DFT results

crystal & space group & case & method & remark & result & expt. \\
\hline
In$_2$Ga$_4$PAs$_5$ & Pmm2, orthorhombic & neutral indium vacancy (next to 2 As and 2 P), periodic cell with 24 atoms & PBE+D3(BJ) & - & calculated largest spacing between adjacent energy levels near the Fermi level 0.291 eV; calculated energy of the lowest unoccupied state relative to the highest occupied state 0.000 eV & - \\
2H-molybdenum ditelluride & P6$_3$/mmc, hexagonal & sheet, 1-layer & rVV10 & - & ΔE$_f$ -0.07 eV atom⁻¹ & - \\
BiSbSeSTe & Cm, monoclinic & - & PBE+D3(BJ) & - & average volume per atom 28.0 Å³/atom & - \\
CsCNS & Pnma, orthorhombic & (100) face, film thickness 4.1 Å & DFT-PBE & - & electron affinity χ 1.58 eV & - \\
Ni$_3$In$_2$Bi$_2$ & C2/m, monoclinic & - & SevenNet-0 (machine-learned potential) & - & average volume per atom 19.6 Å³/atom & - \\
CdHgSe$_2$ & P3m1, trigonal & - & DFT-HSE06 & - & calculated lowest direct bandgap 0.622 eV & - \\
Ta3NbS7Se & P3m1 & - & optB86b-vdW & doubtful & electronic DOS in a window of about ±0.4 eV centered on the Fermi energy 0.655 states/eV per atom & - \\
Rh2O3(II)-type alumina & - & (010) face, film thickness 7.2 Å & DFT-PBEsol & - & electron affinity χ 3.97 eV & Al2O3 (phase not stated): electron affinity = 1.92 eV \\